Simulation summary

1. PtBaSi3 (space group #107), neutral C interstitial defect, 25-atom simulation cell: DFT-PBE electronic density of states near the Fermi level (within about 0.4 eV) 0.325 states/eV per atom
2. AlSb (space group F-43m), (110) surface, 13.1 Å film: SevenNet-l3i5 (machine-learned potential) surface energy 0.5 J/m²
3. CdZnW2O8 (space group P2): MS2 (remark: doubtful: it includes the strain energy of another functional's geometry) heat of formation -1.9 eV per atom
4. In2AgCd5 (space group #139): SevenNet-0 (machine-learned potential) (remark: doubtful: the cell and its end members may not have kept one structure) mixing enthalpy with respect to Pm-3m Ag3In and Pm-3m Cd3In 4.074 meV/atom
5. Cd4PbSe5 (space group #44), (100) face, t_film = 4.4 Å: DFT-PBE mean NN distance 2.630 Å, film thickness measured between the outermost atomic centers 3.143 Å, min. internuclear distance 2.597 Å
6. GaScN2 (space group #156), (11-20) face, t_film = 8.4 Å: DFT-HSE06 calculated minimum direct band gap 2.925 eV
7. GeSi3 (space group #160), (11-20) face, 7.8 Å layer with hydrogen surface passivation: DFT-PBEsol centre-to-centre vertical distance between the film's highest and lowest atoms other than hydrogen 5.840 Å, minimum pair distance r_min (H atoms omitted) 2.341 Å
8. In2Ag3Au3 (space group #3): DFT-PBEsol electronic density of states near the Fermi level (within about 0.4 eV) 0.291 states/eV per atom
9. 6H-ZnS, As on the S site (site 2 of 3), 1 out of 18: r2SCAN+D3(BJ) ΔE_sub 2.9 eV
10. willemite-II Si3N4 (space group #220), Ga on the Si site, 1 out of 12: DFT-PBE M_tot per cell 0.982 μB, largest local spin magnetic moment μ_spin 0.037 μB
11. Zn5S3Se2 (space group #5), (100) face, t_film = 8.6 Å: DFT-PBEsol mean NN distance 2.261 Å, film thickness measured between the outermost atomic centers 8.467 Å, min. internuclear distance 2.130 Å
12. GeSi9 (space group #160), neutral Si-site vacancy (site 8 of 9), 30-atom simulation cell: DFT-PBEsol mean radial shift ⟨Δr⟩ of the defect's first neighbours (negative if inward) -0.571 Å, maximum host-atom displacement 2.014 Å